Computed values

reaction Mo((CH3)3CN)2(N(CH3)2)2* → Mo(CH3C(CH2)(CH3)N)((CH3)3CN)(N(CH3)2)2* + H* on Mo(110)
functional: rev-vdW-DF2
remark: this method missed its lab check
intrinsic activation energy of the surface step, from the adsorbed reactant: 0.76 eV
ETS − E(gas-phase reactant): -3.92 eV

the reaction HF* → F* + H* on Ir(111)
functional: optB88-vdW//rev-vdW-DF2
remark: the same calculation in rev-vdW-DF2 missed its lab check
intrinsic activation energy of the surface step, from the adsorbed reactant: 0.53 eV
ETS − E(gas-phase reactant): 0.34 eV

elementary step HN(CH3)2* + * → CH3NHCH2* + H* on Rh(111)
functional: optB88-vdW//rev-vdW-DF2
remark: the same calculation in rev-vdW-DF2 missed its lab check
intrinsic activation energy of the surface step, from the adsorbed reactant: 0.82 eV
ETS − E(gas-phase reactant): -0.63 eV

breakdown of CH3C(C)C(C)CH already adsorbed on ruthenium (10-11) into CH3CC* and CHCC*
functional: rev-vdW-DF2
remark: this method missed its lab check
intrinsic activation energy of the surface step, from the adsorbed reactant: 0.82 eV

AlH2(N(CH3)3)* → AlH2* + N(CH3)3* on Al/Rh-terminated RhAl(110)
functional: r2SCAN+rVV10//rev-vdW-DF2
remark: the same calculation in rev-vdW-DF2 missed its lab check
intrinsic activation energy of the surface step, from the adsorbed reactant: 0.90 eV

reaction cyclo[CCHCHCHCH]* → cyclo[CCCHCHCH]* + H* on Ni/Si-terminated NiSi(111) precovered with 13.0 Si per nm², simulation cell of 1.16 nm² in the surface plane
functional: RPBE//rev-vdW-DF2
intrinsic activation energy of the surface step, from the adsorbed reactant: 1.21 eV
reverse barrier referenced to the products adsorbed separately: 1.62 eV
ETS(covered) − ETS(clean), both relative to the gas phase: 0.65 eV

the reaction CHC(O)CF2O* → CHC(O)CFO* + F* on Cu(111)
functional: optB88-vdW//rev-vdW-DF2
remark: the same calculation in rev-vdW-DF2 missed its lab check
intrinsic activation energy of the surface step, from the adsorbed reactant: 0.12 eV

reaction cyclo[CCCHCHCHCH]* → CHCHCHCHCC* on Mo/N-terminated β-Mo2N(001)
functional: optB88-vdW//rev-vdW-DF2
remark: the same calculation in rev-vdW-DF2 missed its lab check
intrinsic activation energy of the surface step, from the adsorbed reactant: 1.42 eV